DFT results

Q: What does r²SCAN give for (111) cleavage with Re replacing Rh atoms at the fracture plane in Rh (rhodium) (Fm-3m, cubic) (Γ_Re = 4.0 nm⁻² (1 per 4 primitive 2D cells), cell charge q = 0, cleaved between atomic planes spaced by 2.19 Å) (remark: not checked against measurements; r2SCAN probably overstates the clean faces' magnetism)?
A: The relaxed work of separation (both faces together) is 4.87 J/m².

Task: estimate the r²SCAN on rescaled PBEsol geometries result for cleavage through a sheet of Sn on Fe sites in the (100) plane of Fe (Im-3m) (3.22 Sn per nm² or 1 per 4 primitive cells of the plane, neutral cell, cut between atomic planes 1.39 Å apart) (remark: not checked against measurements).
Answer: relaxed work of separation (both faces together) 3.88 J/m²

Task: estimate the RPBE on rescaled r²SCAN geometries result for cleavage fracture on (100) planes in PdSi (palladium monosilicide) (Pnma, orthorhombic) (MnP-type, setting with b < a < c, corrugated cleavage surface, interlock depth 0.03 Å, both faces terminated by palladium) (remark: not checked against measurements).
Answer: relaxed work of separation (both faces together, in the 1×1 cell) 2.52 J/m²

Q: What does r²SCAN give for cleavage fracture on (110) planes in Si (silicon) (Fd-3m, cubic) (fracture between adjacent planes of atoms initially 1.92 Å apart) (remark: not checked against measurements; the clean faces are a reconstruction, which may need heat to form)?
A: The relaxed work of separation (both faces together, in the 1×1 cell) is 3.47 J/m².

Q: What does r²SCAN+rVV10 on r²SCAN geometries give for (111) cleavage with Mn replacing Cu atoms at the fracture plane in Cu (copper) (Fm-3m, cubic) (Γ_Mn = 6.03 nm⁻² (1 per 3 primitive 2D cells), cell charge q = 0, cleaved between atomic planes spaced by 2.06 Å) (remark: not checked against measurements)?
A: The relaxed work of separation (both faces together) is 3.60 J/m².

Q: What does RPBE on rescaled r²SCAN geometries give for cleavage fracture on (11-20) planes in MoP (molybdenum phosphide) (P-6m2, hexagonal) (WC-type structure, cut between atomic planes 1.62 Å apart, with Mo and P outermost on both sides, reconstructed in a cell of 3.18 × 11.21 Å) (remark: not checked against measurements; may be of another magnetic state; may depend on the slab's thickness)?
A: The relaxed work of separation (both faces together, for the lowest structure found in r2SCAN) is 4.08 J/m².

Task: estimate the HSE06 on r²SCAN geometries result for cleavage fracture on (10-11) planes in LiTaO3 (lithium tantalate) (R3c, rhombohedral) (LiNbO3 structure type, corrugated cleavage plane, 0.60 Å interlock, both surfaces O-terminated) (remark: not checked against measurements; may depend on the slab's thickness; the slab may have begun to change phase, so it may depend on the thickness).
Answer: relaxed work of separation (both faces together, in the 1×1 cell) 2.69 J/m²